First-principles data

We ran r2SCAN+rVV10 on amorphous Hf$_{21.5}$Al$_{10.4}$Ta$_{2.8}$O$_{65.4}$ (remark: a learned potential made the glass) and found that its volumetric mass density is 7.903 g/cm3, its E-modulus is 155 GPa, its ⟨CN_cation⟩ is 5.83, its bond length averaged over all bonds is 2.028 Å and its energy of formation ΔE$_f$ is -3.53 eV per atom.
When amorphous Sn$_{15.4}$Zn$_{15.4}$Ge$_{7.7}$O$_{61.5}$ is calculated with r2SCAN+rVV10 (remark: a learned potential made the glass), the volumetric mass density is 5.762 g/cm3, the E-modulus is 107 GPa, the ⟨CN_cation⟩ is 4.98, the bond length averaged over all bonds is 1.989 Å and the energy of formation ΔE$_f$ is -1.69 eV per atom.
When amorphous La$_{19.9}$Hf$_{12.2}$Y$_{8.5}$O$_{44.6}$N$_{14.9}$ is calculated with r2SCAN+rVV10 (remark: a learned potential made the glass), the volumetric mass density is 6.893 g/cm3, the E-modulus is 94.8 GPa, the ⟨CN_cation⟩ is 5.93, the bond length averaged over all bonds is 2.342 Å and the energy of formation ΔE$_f$ is -3.16 eV per atom.
We ran r2SCAN+rVV10 on amorphous Ge30Ga25Te45 (remark: a learned potential made the glass) and found that its volumetric mass density is 5.367 g/cm3, its E-modulus is 37.0 GPa, its average coordination number is 3.34, its bond length averaged over all bonds is 2.633 Å and its energy of formation ΔE$_f$ is -0.0928 eV per atom.
When amorphous La$_{24.4}$Y$_{15.6}$O$_{60}$ is calculated with r2SCAN+rVV10 (remark: a learned potential made the glass), the volumetric mass density is 5.746 g/cm3, the E-modulus is 81.1 GPa, the ⟨CN_cation⟩ is 6.09, the bond length averaged over all bonds is 2.379 Å and the energy of formation ΔE$_f$ is -3.70 eV per atom.
We ran r2SCAN+rVV10 on amorphous Pb$_{19}$Te$_{20.6}$O$_{60.3}$ (remark: a learned potential made the glass) and found that its volumetric mass density is 6.675 g/cm3, its E-modulus is 26.6 GPa, its ⟨CN_cation⟩ is 4.47, its bond length averaged over all bonds is 2.248 Å and its energy of formation ΔE$_f$ is -1.20 eV per atom.
When amorphous In$_{32.6}$Si$_{6.2}$O$_{61.2}$ is calculated with r2SCAN+rVV10 (remark: a learned potential made the glass), the volumetric mass density is 6.228 g/cm3, the E-modulus is 104 GPa, the ⟨CN_cation⟩ is 5.34, the bond length averaged over all bonds is 2.098 Å and the energy of formation ΔE$_f$ is -1.99 eV per atom.
When amorphous Sn$_{24.6}$In$_{10.5}$O$_{64.9}$ is calculated with r2SCAN+rVV10 (remark: a learned potential made the glass), the volumetric mass density is 6.598 g/cm3, the E-modulus is 122 GPa, the ⟨CN_cation⟩ is 5.76, the bond length averaged over all bonds is 2.090 Å and the energy of formation ΔE$_f$ is -1.75 eV per atom.
We ran r2SCAN+rVV10 on amorphous Si40Al30P30 oxide (remark: a learned potential made the glass) and found that its volumetric mass density is 2.465 g/cm3, its E-modulus is 74.1 GPa, its ⟨CN_cation⟩ is 4.07, its bond length averaged over all bonds is 1.639 Å and its energy of formation ΔE$_f$ is -2.83 eV per atom.
When amorphous Si78Ca22 oxynitride with 25% N is calculated with r2SCAN+rVV10 (remark: a learned potential made the glass), the volumetric mass density is 2.718 g/cm3, the E-modulus is 107 GPa, the ⟨CN_cation⟩ is 4.44, the bond length averaged over all bonds is 1.894 Å and the energy of formation ΔE$_f$ is -2.55 eV per atom.
When amorphous Ti58Al16Zr16Ge10 oxide is calculated with r2SCAN+rVV10 (remark: a learned potential made the glass), the volumetric mass density is 4.178 g/cm3, the E-modulus is 121 GPa, the ⟨CN_cation⟩ is 5.49, the bond length averaged over all bonds is 1.949 Å and the energy of formation ΔE$_f$ is -3.17 eV per atom.
When amorphous Ta$_{18.6}$La$_{10.4}$Al$_{3.6}$O$_{67.4}$ is calculated with r2SCAN+rVV10 (remark: a learned potential made the glass), the volumetric mass density is 6.981 g/cm3, the E-modulus is 86.1 GPa, the ⟨CN_cation⟩ is 6.12, the bond length averaged over all bonds is 2.171 Å and the energy of formation ΔE$_f$ is -3.31 eV per atom.
We ran r2SCAN+rVV10 on amorphous InGeTe (atomic ratio In:Ge:Te = 19:24:57) (remark: a learned potential made the glass) and found that its volumetric mass density is 5.684 g/cm3, its E-modulus is 28.5 GPa, its average coordination number is 3.13, its bond length averaged over all bonds is 2.804 Å and its energy of formation ΔE$_f$ is -0.123 eV per atom.
We ran r2SCAN+rVV10 on amorphous Ga$_{20.8}$Zn$_{13}$W$_{5.5}$O$_{60.7}$ (remark: a learned potential made the glass) and found that its volumetric mass density is 5.611 g/cm3, its E-modulus is 82.7 GPa, its ⟨CN_cation⟩ is 4.52, its bond length averaged over all bonds is 1.907 Å and its energy of formation ΔE$_f$ is -1.94 eV per atom.
When amorphous Hf$_{24.1}$Mg$_{8.4}$Si$_{5.7}$O$_{48.7}$N$_{13}$ is calculated with r2SCAN+rVV10 (remark: a learned potential made the glass), the volumetric mass density is 7.514 g/cm3, the E-modulus is 131 GPa, the ⟨CN_cation⟩ is 5.41, the bond length averaged over all bonds is 2.046 Å and the energy of formation ΔE$_f$ is -3.01 eV per atom.
When amorphous In57Ga43 oxide is calculated with r2SCAN+rVV10 (remark: a learned potential made the glass), the volumetric mass density is 6.224 g/cm3, the E-modulus is 114 GPa, the ⟨CN_cation⟩ is 5.15, the bond length averaged over all bonds is 2.054 Å and the energy of formation ΔE$_f$ is -1.88 eV per atom.
When amorphous GeSiTeSe (atomic ratio Ge:Si:Te:Se = 27:24:23:26) is calculated with r2SCAN+rVV10 (remark: a learned potential made the glass), the volumetric mass density is 4.367 g/cm3, the E-modulus is 30.6 GPa, the average coordination number is 3.00, the bond length averaged over all bonds is 2.474 Å and the energy of formation ΔE$_f$ is -0.0695 eV per atom.
We ran r2SCAN+rVV10 on amorphous GeTeSe (atomic ratio Ge:Te:Se = 5:90:5) (remark: a learned potential made the glass) and found that its volumetric mass density is 5.589 g/cm3, its E-modulus is 17.9 GPa, its average coordination number is 2.34, its bond length averaged over all bonds is 2.781 Å and its energy of formation ΔE$_f$ is 0.106 eV per atom.
We ran r2SCAN+rVV10 on amorphous Ta60Pb40 oxide (remark: a learned potential made the glass) and found that its volumetric mass density is 7.994 g/cm3, its E-modulus is 49.3 GPa, its ⟨CN_cation⟩ is 5.61, its bond length averaged over all bonds is 2.193 Å and its energy of formation ΔE$_f$ is -2.58 eV per atom.
When amorphous FeP (atomic ratio Fe:P = 88:12) is calculated with r2SCAN (remark: a learned potential made the glass), the volumetric mass density is 7.288 g/cm3, the average coordination number is 12.4, the bond length averaged over all bonds is 2.575 Å and the energy of formation ΔE$_f$ is -0.0144 eV per atom.
We ran r2SCAN+rVV10 on amorphous AgGeSeS (atomic ratio Ag:Ge:Se:S = 19:13:44:24) (remark: a learned potential made the glass) and found that its volumetric mass density is 4.816 g/cm3, its E-modulus is 25.1 GPa, its average coordination number is 3.26, its bond length averaged over all bonds is 2.490 Å and its energy of formation ΔE$_f$ is -0.0704 eV per atom.
We ran r2SCAN on amorphous FeHfSiB (atomic ratio Fe:Hf:Si:B = 64:5:16:15) (remark: a learned potential made the glass) and found that its volumetric mass density is 7.455 g/cm3, its average coordination number is 11.9, its bond length averaged over all bonds is 2.516 Å and its energy of formation ΔE$_f$ is -0.104 eV per atom.
When amorphous WSi (atomic ratio W:Si = 73:27) is calculated with r2SCAN (remark: a learned potential made the glass), the volumetric mass density is 15.41 g/cm3, the average coordination number is 12.3, the bond length averaged over all bonds is 2.800 Å and the energy of formation ΔE$_f$ is 0.167 eV per atom.
We ran r2SCAN+rVV10 on amorphous La$_{20}$Y$_{20}$O$_{60}$ (remark: a learned potential made the glass) and found that its volumetric mass density is 5.630 g/cm3, its E-modulus is 88.9 GPa, its ⟨CN_cation⟩ is 6.09, its bond length averaged over all bonds is 2.364 Å and its energy of formation ΔE$_f$ is -3.71 eV per atom.